First-principles data

According to a collision-limit estimate on PBE0-D3(BJ), the gas-phase reaction Si(NMe2)3(StBu) → Si(NMe2)3 + StBu (remark: not checked against measurements) has a log10 of an upper bound on the high-pressure rate constant in s⁻¹ at 200 °C of -19.2, a log10 of an upper bound on the high-pressure rate constant in s⁻¹ at 300 °C of -12.1 and a log10 of an upper bound on the high-pressure rate constant in s⁻¹ at 400 °C of -7.2. According to a collision-limit estimate on ωB97M(2)//PBE0-D3(BJ), the gas-phase reaction ZrCl2(OH)2 → ZrCl2(OH) + OH (remark: not checked against measurements) has a log10 of an upper bound on the high-pressure rate constant in s⁻¹ at 200 °C of -40.3, a log10 of an upper bound on the high-pressure rate constant in s⁻¹ at 300 °C of -30.3 and a log10 of an upper bound on the high-pressure rate constant in s⁻¹ at 400 °C of -23.3. According to a collision-limit estimate on PBE0-D3(BJ), the gas-phase reaction Ir(acac)(C4H6) → Ir(C4H6) + acac (C4H6: butadiene, acac: acetylacetonato) (remark: not checked against measurements) has a log10 of an upper bound on the high-pressure rate constant in s⁻¹ at 200 °C of -33.0, a log10 of an upper bound on the high-pressure rate constant in s⁻¹ at 300 °C of -23.5 and a log10 of an upper bound on the high-pressure rate constant in s⁻¹ at 400 °C of -16.9. According to a collision-limit estimate on ωB97M(2)//PBE0-D3(BJ), the gas-phase reaction MoCl5(OMe2) → MoCl5 + Me2O (remark: not checked against measurements) has a log10 of an upper bound on the high-pressure rate constant in s⁻¹ at 200 °C of 10.2, a log10 of an upper bound on the high-pressure rate constant in s⁻¹ at 300 °C of 11.5 and a log10 of an upper bound on the high-pressure rate constant in s⁻¹ at 400 °C of 12.4. At the a collision-limit estimate on ωB97M(2)//PBE0-D3(BJ) level, the gas-phase reaction GeH3Me → GeH2Me + H (remark: not checked against measurements) shows a log10 of an upper bound on the high-pressure rate constant in s⁻¹ at 200 °C of -22.2, a log10 of an upper bound on the high-pressure rate constant in s⁻¹ at 300 °C of -15.3 and a log10 of an upper bound on the high-pressure rate constant in s⁻¹ at 400 °C of -10.4. According to a collision-limit estimate on PBE0-D3(BJ), the gas-phase reaction GaF3(NH3) → GaF3 + NH3 (remark: not checked against measurements) has a log10 of an upper bound on the high-pressure rate constant in s⁻¹ at 200 °C of 0.3, a log10 of an upper bound on the high-pressure rate constant in s⁻¹ at 300 °C of 3.2 and a log10 of an upper bound on the high-pressure rate constant in s⁻¹ at 400 °C of 5.3. At the a collision-limit estimate on ωB97M-V//PBE0-D3(BJ) level, the gas-phase reaction HfBr(OMe)3 → HfBr(OMe)2 + OMe (remark: not checked against measurements) shows a log10 of an upper bound on the high-pressure rate constant in s⁻¹ at 200 °C of -34.6, a log10 of an upper bound on the high-pressure rate constant in s⁻¹ at 300 °C of -25.1 and a log10 of an upper bound on the high-pressure rate constant in s⁻¹ at 400 °C of -18.4. At the a collision-limit estimate on ωB97M(2)//PBE0-D3(BJ) level, the gas-phase reaction AlH2(OMe) → AlH(OMe) + H (remark: not checked against measurements) shows a log10 of an upper bound on the high-pressure rate constant in s⁻¹ at 200 °C of -22.5, a log10 of an upper bound on the high-pressure rate constant in s⁻¹ at 300 °C of -15.7 and a log10 of an upper bound on the high-pressure rate constant in s⁻¹ at 400 °C of -10.9. According to a collision-limit estimate on PBE0-D3(BJ), the gas-phase reaction TaCl4(NHEt) → TaCl4 + NHEt (remark: not checked against measurements) has a log10 of an upper bound on the high-pressure rate constant in s⁻¹ at 200 °C of -16.1, a log10 of an upper bound on the high-pressure rate constant in s⁻¹ at 300 °C of -9.9 and a log10 of an upper bound on the high-pressure rate constant in s⁻¹ at 400 °C of -5.6. According to a collision-limit estimate on PBE0-D3(BJ), the gas-phase reaction InMe3(NH2Me) → InMe3 + MeNH2 (remark: not checked against measurements) has a log10 of an upper bound on the high-pressure rate constant in s⁻¹ at 200 °C of 10.3, a log10 of an upper bound on the high-pressure rate constant in s⁻¹ at 300 °C of 11.6 and a log10 of an upper bound on the high-pressure rate constant in s⁻¹ at 400 °C of 12.5. According to a collision-limit estimate on CCSD(T)//PBE0-D3(BJ), the gas-phase reaction Sb(iBu)3 → Sb(iBu)2 + iBu (remark: not checked against measurements) has a log10 of an upper bound on the high-pressure rate constant in s⁻¹ at 200 °C of -5.9, a log10 of an upper bound on the high-pressure rate constant in s⁻¹ at 300 °C of -1.2 and a log10 of an upper bound on the high-pressure rate constant in s⁻¹ at 400 °C of 2.1. According to a collision-limit estimate on ωB97M(2)//PBE0-D3(BJ), the gas-phase reaction AlH3(NH3) → AlH3 + NH3 (remark: not checked against measurements) has a log10 of an upper bound on the high-pressure rate constant in s⁻¹ at 200 °C of 4.4, a log10 of an upper bound on the high-pressure rate constant in s⁻¹ at 300 °C of 6.5 and a log10 of an upper bound on the high-pressure rate constant in s⁻¹ at 400 °C of 8.0. According to a collision-limit estimate on ωB97M-V//PBE0-D3(BJ), the gas-phase reaction CuCp(PMe3) → CuCp + PMe3 (remark: not checked against measurements; unsure, as CCSD(T) disagrees) has a log10 of an upper bound on the high-pressure rate constant in s⁻¹ at 200 °C of -4.0, a log10 of an upper bound on the high-pressure rate constant in s⁻¹ at 300 °C of 0.0 and a log10 of an upper bound on the high-pressure rate constant in s⁻¹ at 400 °C of 2.8. According to a collision-limit estimate on PBE0-D3(BJ), the gas-phase reaction [AlH2(OEt)]2 → 2 AlH2(OEt) (remark: not checked against measurements) has a log10 of an upper bound on the high-pressure rate constant in s⁻¹ at 200 °C of -7.3, a log10 of an upper bound on the high-pressure rate constant in s⁻¹ at 300 °C of -2.5 and a log10 of an upper bound on the high-pressure rate constant in s⁻¹ at 400 °C of 0.8. At the a collision-limit estimate on ωB97M(2)//PBE0-D3(BJ) level, the gas-phase reaction SiBr2 → SiBr + Br (remark: not checked against measurements) shows a log10 of an upper bound on the high-pressure rate constant in s⁻¹ at 200 °C of -24.2, a log10 of an upper bound on the high-pressure rate constant in s⁻¹ at 300 °C of -17.2 and a log10 of an upper bound on the high-pressure rate constant in s⁻¹ at 400 °C of -12.3. At the a collision-limit estimate on ωB97M-V//PBE0-D3(BJ) level, the gas-phase reaction SiMe3(OtBu) → SiMe3 + OtBu (remark: not checked against measurements) shows a log10 of an upper bound on the high-pressure rate constant in s⁻¹ at 200 °C of -35.2, a log10 of an upper bound on the high-pressure rate constant in s⁻¹ at 300 °C of -25.6 and a log10 of an upper bound on the high-pressure rate constant in s⁻¹ at 400 °C of -18.9. According to a collision-limit estimate on ωB97M(2)//PBE0-D3(BJ), the gas-phase reaction GeF4(thf) → GeF4 + THF (thf: tetrahydrofuran) (remark: not checked against measurements) has a log10 of an upper bound on the high-pressure rate constant in s⁻¹ at 200 °C of 11.8 and a log10 of an upper bound on the high-pressure rate constant in s⁻¹ at 300 °C of 12.8. According to a collision-limit estimate on ωB97M-V//PBE0-D3(BJ), the gas-phase reaction HfCl(OiPr)3 → HfCl(OiPr)2 + OiPr (remark: not checked against measurements) has a log10 of an upper bound on the high-pressure rate constant in s⁻¹ at 200 °C of -35.8, a log10 of an upper bound on the high-pressure rate constant in s⁻¹ at 300 °C of -26.1 and a log10 of an upper bound on the high-pressure rate constant in s⁻¹ at 400 °C of -19.2. At the a collision-limit estimate on ωB97M-V//PBE0-D3(BJ) level, the gas-phase reaction Co(CO)2(NO)(NH3) → Co(CO)2(NO) + NH3 (remark: not checked against measurements; spin-contaminated) shows a log10 of an upper bound on the high-pressure rate constant in s⁻¹ at 200 °C of 7.6, a log10 of an upper bound on the high-pressure rate constant in s⁻¹ at 300 °C of 9.4 and a log10 of an upper bound on the high-pressure rate constant in s⁻¹ at 400 °C of 10.5. At the a collision-limit estimate on ωB97M(2)//PBE0-D3(BJ) level, the gas-phase reaction SeMeCl → SeCl + Me (remark: not checked against measurements) shows a log10 of an upper bound on the high-pressure rate constant in s⁻¹ at 200 °C of -11.9, a log10 of an upper bound on the high-pressure rate constant in s⁻¹ at 300 °C of -6.8 and a log10 of an upper bound on the high-pressure rate constant in s⁻¹ at 400 °C of -3.3. According to a collision-limit estimate on ωB97M-V//PBE0-D3(BJ), the gas-phase reaction [Ga(SiH3)3]2 → 2 Ga(SiH3)3 (remark: not checked against measurements; at the collision or kT/h limit) has a log10 of an upper bound on the high-pressure rate constant in s⁻¹ at 300 °C of 13.1 and a log10 of an upper bound on the high-pressure rate constant in s⁻¹ at 400 °C of 13.1. According to a collision-limit estimate on ωB97M-V//PBE0-D3(BJ), the gas-phase reaction Zr(NH2)2(NMe2)2 → Zr(NH2)2(NMe2) + NMe2 (remark: not checked against measurements) has a log10 of an upper bound on the high-pressure rate constant in s⁻¹ at 200 °C of -20.7, a log10 of an upper bound on the high-pressure rate constant in s⁻¹ at 300 °C of -13.8 and a log10 of an upper bound on the high-pressure rate constant in s⁻¹ at 400 °C of -8.9. According to a collision-limit estimate on r2SCAN-D4//PBE0-D3(BJ), the gas-phase reaction GeCl3(hmds) → GeCl3 + hmds (hmds: bis(trimethylsilyl)amido) (remark: not checked against measurements) has a log10 of an upper bound on the high-pressure rate constant in s⁻¹ at 200 °C of -15.3, a log10 of an upper bound on the high-pressure rate constant in s⁻¹ at 300 °C of -8.9 and a log10 of an upper bound on the high-pressure rate constant in s⁻¹ at 400 °C of -4.4. At the a collision-limit estimate on PBE0-D3(BJ) level, the gas-phase reaction WCl5(AsH3) → WCl5 + AsH3 (remark: not checked against measurements; spin-orbit coupling is treated only roughly) shows a log10 of an upper bound on the high-pressure rate constant in s⁻¹ at 200 °C of 11.1, a log10 of an upper bound on the high-pressure rate constant in s⁻¹ at 300 °C of 12.1 and a log10 of an upper bound on the high-pressure rate constant in s⁻¹ at 400 °C of 12.8.